Calculated properties

cubic diamond (C), point defect Br(C), in the q = +1 charge state by r²SCAN -> Br off-centering distance d_off 0.28 Å